[rev-vdW-DF2] ordered InSe0.5S0.5, two-dimensional structure, two monolayers in the same orientation, sulfur above indium: bilayer E_bind per unit area = 0.250 J m-2
[r2SCAN-L] CuNiAlB2 (Cmmm), 2 + 2 superlattice (remark: doubtful: it includes the strain energy of another functional's geometry): E_form = 0.02 eV atom⁻¹
[DFT-r2SCAN] ε-Fe3C: density of states within about 0.4 eV of the Fermi energy = 0.643 states/eV per atom, spin polarisation near the Fermi level = -51.56 %, largest single-site spin moment (m_max) = 2.440 Bohr magnetons
[RPA@r2SCAN] HfRuGe (P-6m2): E_form = -0.54 eV atom⁻¹
[DFT-PBEsol] GdRh3C (Pm-3m): volume = 14.1 Å³/atom
[DFT-HSE06] ordered RbAlAs0.5P0.5 (P2/m), 1:1 superlattice: volume = 27.1 Å³/atom
[DFT-r2SCAN] CaCdP (C2/m): lowest photon energy hν with α ≥ 10 μm⁻¹ = 2.024 eV, reflectance at 589 nm = 40.97 %, refractive index at 589 nm = 4.447, Im(ñ) at 589 nm = 0.681, refractive index at 193 nm = 1.150, Im(ñ) at 193 nm = 1.704
[DFT-PBEsol] delta-AuSn (P63/mmc): compression modulus = 90 GPa
[PET-OMAD-S (machine-learned potential)] PdAg4 (Immm): θD from the mean sound velocity = 256.3 K
[MACE-MPA-0 (machine-learned potential)] AgInS2 (R3m): E_form = -0.35 eV atom⁻¹
[DFT-r2SCAN] WIr4 (I4/m): E_form = -0.19 eV atom⁻¹
[DFT-HSE06] YGa2Sb (P4/mmm): theoretical energy gap = 0.00 eV
[r2SCAN+SOC] GdGa2 (P6/mmm): net magnetization = 2.42 μB/atom
[DFT (LDA)] YbPdPtPb (P4/mmm), 1 + 1 superlattice: reflectance at 589 nm = 62.77 %, refractive index at 589 nm = 2.652, Im(ñ) at 589 nm = 3.893, refractive index at 193 nm = 1.318, Im(ñ) at 193 nm = 1.845
[DFT-r2SCAN] ordered Mg2Zn1.5Cd1.5Co (R-3m), 1:1 superlattice (remark: doubtful): E_form = 0.02 eV atom⁻¹
[DFT-PBEsol] Ba2SnPbO6 (P4/mmm), 2 + 2 superlattice: density of states within about 0.4 eV of the Fermi energy = 0.335 states/eV per atom
[MACE-MPA-0 (machine-learned potential)] AgFeCl3I (P1): E_form = -0.72 eV atom⁻¹
[MS2] MnIr3 (P63/mmc) (remark: not the ground state): net magnetization = 0.52 μB/atom
[DFT-r2SCAN] cubic NaNbO3: theoretical energy gap = 2.07 eV; vs expt.: optical gap 3.29 eV (cubic, powder, polymerised gel synthesis, UV-visible absorption)
[DFT (LDA)] WFePt2 (P4/mmm): longitudinal wave speed cL in a polycrystal = 5.086 km/s, polycrystalline transverse sound velocity = 2.821 km/s, θD from the mean sound velocity = 388.8 K
[DFT (LDA)] Ge2BiAsSe2 (P21/m), 2:2 superlattice (remark: doubtful: it includes the strain energy of another functional's geometry): E_form = -0.02 eV atom⁻¹
[MACE-MPA-0 (machine-learned potential)] ordered AgAl0.5Ga0.5O2 (R-3m), 1:1 superlattice: compression modulus = 147 GPa
[SCAN] Cd2TaN3 (Cmc21): theoretical energy gap = 1.46 eV
[DFT-PBEsol] Mg2LaSmCu4 (P-6m2), 1:1 superlattice: calculated density = 6.294 g/cm³, mean nearest-neighbour (NN) spacing = 2.765 Å, unit-cell parameter a = 4.569 Å, cell parameter along the c axis = 8.639 Å, mean separation ⟨d⟩ between lanthanum and its 14 closest neighbors = 3.194 Å, mean separation ⟨d⟩ between samarium and its 14 closest neighbors = 3.128 Å